When Sr3In3Sn2 [Cmcm] is calculated with r²SCAN, the unscreened plasma energy of free electrons is 2.37 eV, the least unscreened plasma energy over polarisations is 1.26 eV, the lowest plasmon is 11.06 eV, the sunlight absorbed by an opaque piece is 45 %, the daylight through a 10 nm film is 18 % and the width of hyperbolic range is 0.00 eV.
We ran r²SCAN+rVV10 on MnRaSbF [P4/nmm, tetragonal] and found that its field gradient Vzz (Sb) is -3.22 ×10²¹ V/m², its field gradient's asymmetry (Sb) is 0.00, its quadrupole coupling size (Sb) is 42.3 MHz, its highest NQR line (Sb) is 12.7 MHz, its field gradient Vzz (F) is 0.114 ×10²¹ V/m² and its field gradient's asymmetry (F) is 0.00.
When TaCo₂Sr₃O₉ [C2, monoclinic] is calculated with r²SCAN, the mean spins with what they induce (Co) is 3.31 μB.
We ran r²SCAN on KTlH₂F₄ [I422, tetragonal] and found that its elastic constant (C11) is 46.3 GPa, its elastic constant (C12) is 27.4 GPa, its elastic constant (C13) is 21.8 GPa, its elastic constant (C33) is 52.5 GPa, its elastic constant (C44) is 6.6 GPa and its elastic constant (C66) is 17.7 GPa.
When W₅Zn₄CuBa₁₀O₃₀ [P-1, triclinic] is calculated with r²SCAN+U, the electrons per atom (filled shells, Ba 5p) is 5.9, the band centre from the valence band top (filled shells, Ba 5p) is -10.42 eV, the electrons per atom (filled shells, Cu 3d) is 9.2, the band centre from the valence band top (filled shells, Cu 3d) is -3.46 eV, the electrons per atom (filled shells, Zn 3d) is 9.9 and the band centre from the valence band top (filled shells, Zn 3d) is -4.41 eV.
When Au₅Ag [P4/mmm, tetragonal] is calculated with r²SCAN, the mean Bader basin volume (Ag) is 15.7 Å³ and the mean Bader basin volume (Au) is 17.8 Å³.
When Pd₂V₃Ti₃ [R32, rhombohedral] is calculated with r²SCAN, the states at the Fermi level is 0.92 per eV per atom.
When YbB₂O₄Cl [P-1, triclinic] is calculated with r²SCAN, the site moments (Yb) is 0.90 μB and the site moments (Cl) is 0.06 μB.
When Sc₂N [R-3m, rhombohedral] is calculated with r²SCAN, the plasma frequency is 2.57 eV, the rms Fermi velocity is 3.00 ×10⁵ m/s, the resistivity times mean free path is 23.6 ×10⁻¹⁶ Ω m², the lowest plasma frequency is 0.56 eV, the highest plasma frequency is 3.12 eV and the resistivity times mean free path along best axis is 16.0 ×10⁻¹⁶ Ω m².
We ran r²SCAN on SnIn₉Y₂ [P4/mmm, tetragonal] and found that its unscreened plasma energy of free electrons is 5.33 eV, its least unscreened plasma energy over polarisations is 5.20 eV, its lowest plasmon is 11.92 eV, its plasmonic quality −ε1/ε2 at 633 nm is 1.1, its sunlight absorbed by an opaque piece is 21 % and its daylight through a 10 nm film is 16 %.
We ran r²SCAN+rVV10 on NpRbCl₂F₆ [Immm, orthorhombic] and found that its quadrupole coupling size (Cl) is 112 MHz and its highest NQR line (Cl) is 56.2 MHz.
We ran r²SCAN on AlMn₃Ti₄ [P4/mmm, tetragonal] and found that its wavelength (dip in reflectance) is 650 nm and its reflectance (dip in reflectance) is 54 %.